{"compound": "bare Cu(111)", "system": "ordered monolayer of the carboxylic acid C13H23F3O2 (R-COOH → RCOO* + ½ H2, R = 12,12,12-trifluorododecyl)", "method": "BEEF-vdW on rev-vdW-DF2 geometries", "remark": "this kind of calculation missed its lab check", "energetically most favorable coverage on a per-molecule basis (out of 3.04, 3.64 and 4.55) [molecules/nm²]": 3.64}
{"compound": "adsorbate-free monoclinic HfO2(-111) surface", "system": "ordered monolayer of the thiol C11H22S (R-SH → RS* + H*, R = undec-10-enyl, H* on a surface anion)", "method": "r2SCAN+rVV10 on rev-vdW-DF2 geometries", "remark": "this kind of calculation missed its lab check; at one density or more, protons moved, so the layer isn't quite the equation's product", "grafting density that minimizes the energy per molecule (candidates 2.29 and 4.58) [molecules/nm²]": 2.29}